Fe4Ni (space group I4/m), (3 1 2) surface | r²SCAN | E_vac − EF: 4.15 eV
alpha-Sr2V2O7 (space group P-1) | r2SCAN+U | ΔHf: -2.94 eV per atom
S2Sc4Si (space group Pnma), treated as non-magnetic | r²SCAN | bulk modulus: 90 GPa
chalcopyrite LiGaTe2 (space group I-42d) | r2SCAN+rVV10 | magnetization M: 0.00 μB/atom